Simulation summary

1. film of tetragonal AgAuF4 (110) on cubic AlP (110): r²SCAN+rVV10 work of separation 1.04 J/m², shortest distance across 1.71 Å, interface dipole 0.11 eV
2. film of paraelectric BaAl2O4 (0001) on rhombohedral Bi2Te3 (0001): r²SCAN+rVV10 work of separation 0.38 J/m², shortest distance across 3.01 Å, interface dipole 0.33 eV